We ran r2SCAN+rVV10 on rescaled PBEsol geometries on the [0001]-oriented step edge on the (101̄0) face of Co (space group P6₃/mmc) (unreconstructed, terrace ending in a close pair of planes, one layer high, from the vicinal (2-1-10) surface with terraces 3.7 Å wide, lowest-energy edge termination in PBEsol, whose least coordinated atom is Co with 7 neighbours) (remark: this method missed its lab check) and found that its step energy per repeat unit along the edge is 499 meV and its ledge energy per unit length is 124.5 meV/Å.